* Mg₂HfTi₂C₂O₃ in R3̄m, no. 166: r2SCAN density 6.34 g cm⁻³, decomposition energy (negative if stable) 64 meV atom⁻¹, cohesive energy Ec 6.43 eV/atom, DOS at the Fermi level 0.19 per eV per atom